{"compound": "reaction Al(CH3CH(CH2)CH3)3Cl* + Ti(N(CH3)2)2Cl* → Ti(CH3CH(CH2)CH3)(N(CH3)2)2Cl* + Al(CH3CH(CH2)CH3)2Cl* on Al-terminated γ-TiAl(110)", "method": "harmonic transition-state theory on optB88-vdW//rev-vdW-DF2", "remark": "the same calculation in rev-vdW-DF2 missed its lab check on barriers", "log10(k_rev/s⁻¹) at 300 °C, per site at unit coverages": 1.5}
{"compound": "the reaction Mo(NH2)I* → Mo(NH2)* + I* on Mo/N-terminated β-Mo2N(001)", "method": "harmonic transition-state theory on r2SCAN+rVV10//rev-vdW-DF2", "remark": "the same calculation in rev-vdW-DF2 missed its lab check on barriers", "log10(k_rev/s⁻¹) at 300 °C, per site at unit coverages": 10.6}
{"compound": "reaction HCl* → Cl* + H* on Al-terminated θ-CuAl2(001) precovered with 5.5 Cl per nm²", "system": "1.46 nm² cell", "method": "harmonic transition-state theory on optB88-vdW//rev-vdW-DF2", "remark": "the same calculation in rev-vdW-DF2 missed its lab check on clean surfaces' barriers", "log10(k_rev/s⁻¹) at 300 °C, per site at unit coverages": 2.6}
{"compound": "reaction SiH3SiH* → SiH3* + SiH* on Si/Ti-terminated C54-TiSi2(131) (axes a < b < c)", "method": "harmonic transition-state theory on r2SCAN+rVV10//rev-vdW-DF2", "remark": "the same calculation in rev-vdW-DF2 missed its lab check on barriers", "log10(k_rev/s⁻¹) at 300 °C, per site at unit coverages": 5.9}
{"compound": "AlH2(N(CH3)3)* decomposition to AlH2* and N(CH3)3* over Ir(111)", "method": "harmonic transition-state theory on r2SCAN+rVV10//rev-vdW-DF2", "remark": "the same calculation in rev-vdW-DF2 missed its lab check on barriers; a bond is so stretched that an adsorbate may be little more than its pieces", "log10(k_rev/s⁻¹) at 300 °C, per site at unit coverages": 3.2}
{"compound": "reaction Ru(cymene)(chd)* → Ru(cyclo[C(C(CH3)2)CHCHC(CH3)CHCH])(chd)* + H* on Ru(10-11)", "system": "chd: 1,3-cyclohexadiene, cymene: p-cymene", "method": "harmonic transition-state theory on RPBE//rev-vdW-DF2", "log10(k_rev/s⁻¹) at 300 °C, per site at unit coverages": -6.6, "log10 of the reaction probability per gas-surface collision at 300 °C": -16.1}
{"compound": "fragmentation of surface-bound SiI2OCH(CH2N(CH3)2)(CH3) into SiI2 and 1-dimethylamino-2-propanolate (dmap) adsorbates on δ-Ni2Si(100) with nickel termination (lattice constants b < a < c)", "system": "dmap: 1-dimethylamino-2-propoxide", "method": "harmonic transition-state theory on r2SCAN+rVV10//rev-vdW-DF2", "remark": "the same calculation in rev-vdW-DF2 missed its lab check on barriers; a bond is so stretched that an adsorbate may be little more than its pieces; a lower path, on which other bonds change too, may exist", "log10(k_rev/s⁻¹) at 300 °C, per site at unit coverages": 2.0}
{"compound": "reaction cod* → cyclo[CH2CH2CHCHCH2CHCHCH]* + H* on Si-terminated PtSi(011) (axes b < a < c)", "system": "cod: 1,5-cyclooctadiene", "method": "harmonic transition-state theory on rev-vdW-DF2", "remark": "this method missed its lab check on barriers; the surface itself rearranges", "log10(k_rev/s⁻¹) at 300 °C, per site at unit coverages": 0.6}
{"compound": "surface reaction CH2CH(ads) → C2H2(ads) + H(ads) on ScSi(010) with mixed Sc/Si termination (c < a < b)", "method": "harmonic transition-state theory on rev-vdW-DF2", "remark": "this method missed its lab check on barriers; the program warned about an electronic state", "log10(k_rev/s⁻¹) at 300 °C, per site at unit coverages": 4.3}
{"compound": "NH3* + F* -> NH2* + HF* step on the Al-terminated RuAl(100) slab", "method": "harmonic transition-state theory on r2SCAN+rVV10//rev-vdW-DF2", "remark": "the same calculation in rev-vdW-DF2 missed its lab check on barriers", "log10(k_rev/s⁻¹) at 300 °C, per site at unit coverages": 10.4}
{"compound": "the reaction SiH3SiH2SiH2* → SiH2SiH2* + SiH3* on Si-terminated hexagonal MoSi2(10-11)", "method": "harmonic transition-state theory on rev-vdW-DF2", "remark": "this method missed its lab check on barriers; only an estimate, as no saddle converged; further bonds break past the saddle", "log10(k_rev/s⁻¹) at 300 °C, per site at unit coverages": -1.7}
{"compound": "dissociation of adsorbed Nb(CH3)3 into adsorbed Nb(CH3)2 and CH3 on the Si-terminated NbSi2(10-12) surface", "method": "harmonic transition-state theory on r2SCAN+rVV10//rev-vdW-DF2", "remark": "the same calculation in rev-vdW-DF2 missed its lab check on barriers; a bond is so stretched that an adsorbate may be little more than its pieces; an earlier saddle may be higher; only an estimate, as no saddle converged", "log10(k_rev/s⁻¹) at 300 °C, per site at unit coverages": 4.0}